Computed values

With r2SCAN meta-GGA, we obtain for a (100)-oriented TaFeP surface in #62 (Fe termination above P) a workfunction of 4.58 eV.
With r2SCAN meta-GGA, we obtain for a (001)-oriented Ti2V2Ru surface in #139 (V termination above V) a workfunction of 3.79 eV.
With r2SCAN meta-GGA, we obtain for a (101)-oriented tetragonal Fe3B surface in #82 (B termination above Fe) a workfunction of 4.55 eV.
With r2SCAN meta-GGA, we obtain for the (101) surface of Tb3Al2 in P42/mnm (ending in Tb over Al) a workfunction of 3.26 eV.
With r2SCAN meta-GGA, we obtain for a (10-10)-oriented Y3Mg3Ir2Pd surface in #189 (a half-occupied layer of YMgPd termination above Mg) a workfunction of 3.13 eV.
With r2SCAN meta-GGA, we obtain for a (10-11)-oriented PuNi3-type YIr3 surface (Y termination above Ir) a workfunction of 3.13 eV.
With r²SCAN+rVV10, we obtain for the (100) surface of NbS3-HP in P21/m (ending in S over S, half a plane of S and Nb) a workfunction of 5.71 eV.
With r2SCAN meta-GGA, we obtain for a (001)-oriented Rh2Sn surface in #62 (Rh termination above Sn) a workfunction of 4.58 eV.
Calculations on a (10-10)-oriented Mg15Si surface in #187 (4 Mg termination above Mg3Si) with r2SCAN meta-GGA yield a workfunction of 3.57 eV.
Calculations on the (001) surface of Sr2MgReO6 in C2/m (ending in Mg over O) with r2SCAN meta-GGA yield a workfunction of 2.67 eV.
With r2SCAN meta-GGA, we obtain for the (111) surface of Co2VGa in Fm-3m (ending in V over Co) a workfunction of 3.44 eV.
With r2SCAN meta-GGA, we obtain for the (10-11) surface of Nb2GaC in R3m (ending in Nb over Ga) a workfunction of 3.68 eV.
Calculations on a (100)-oriented BaMg2Pt surface in #63 (BaMg2Pt termination above BaMg2Pt) with r2SCAN meta-GGA yield a workfunction of 3.01 eV.
With r2SCAN meta-GGA, we obtain for a (100)-oriented BaIrSn3 surface in #107 (BaIrSn3 termination above BaIrSn3) a workfunction of 3.75 eV.
Calculations on a (10-1)-oriented PtRhTe4 surface in #10 (Te termination above Pt) with r²SCAN+rVV10 yield a workfunction of 5.18 eV.
Calculations on the (001) surface of Ca2PdAuAl4 in Amm2 (ending in Ca over 2 Al and Pd) with r2SCAN meta-GGA yield a workfunction of 2.66 eV.